First-principles data

formula, space group, theory, remark, ΔH_f [eV per atom]
orthorhombic Sn3PtIr2Ru3Ti3, Imm2, HSE, -, -0.77
orthorhombic BaCaCdAsBi, Cmc21, PBEsol+D3(BJ), doubtful: it includes the strain energy of another functional's geometry, -0.92
orthorhombic Cu3RuLa4, Pmm2, vdW-DF-cx, doubtful: it includes the strain energy of another functional's geometry, -0.12
Sr5Ca3Ni4, P1, vdW-DF2, doubtful: it includes the strain energy of another functional's geometry, -0.21